First-principles data

crystal, method, ΔE vs. initial structure [eV]
"Si: silicon with 2 B and 1 F added, and 1 Si removed, in charge state −1, structure 7853f9", r²SCAN, -0.57
"SiO2: α-quartz with 1 B, 1 Na and 1 H added, and 1 O removed, in charge state +2, structure ad0a67", PBEsol, 0.16